Calculated properties

| Compound | Space group | Case | Functional | Remark | Electronic density of states near the Fermi level (within about 0.2 eV) [states/eV per atom] |
|---|---|---|---|---|---|
| Cs2RbNbOF5 | I4mm | (100) surface, 13.3 Å film | r2SCAN+D3(BJ)-ATM | doubtful: the average over energy may be far from the value at the Fermi level itself, and can even change the other way | 0.605 |